First-principles data

As dangling bond (backed by one As, one Ga and one In) with O in place of the As near the interface of Al2O3 on As-terminated In0.5Ga0.5As(001), depth 0.9 Å in the In0.5Ga0.5As, upper As-terminated (001) face against Al2O3, interface 1
functional: HSE06
remark: one site in one model; this method missed its lab check
Fermi contact coupling of 75As at the atom carrying the most spin, charge state -1: -42.4 MHz